DFT results

[PBEsol] alpha-tungsten trioxide [P4/ncc, no. 130], indium dopant on a tungsten site, 1 of 8 replaced (remark: doubtful: the run may have ended in a false, metastable or unconverged electronic or spin state): calculated largest spacing between adjacent energy levels near the Fermi level = 0.632 eV [measured: undoped WO3 (phase not stated): band gap = 2.7 eV (indirect, approximate)]
[PBEsol] YTlSeTe [R3m], Zr substituting for Y, 1 in 7 (remark: doubtful): total spin moment per cell = 0.338 Bohr magnetons, maximum atom-resolved spin moment = 0.099 Bohr magnetons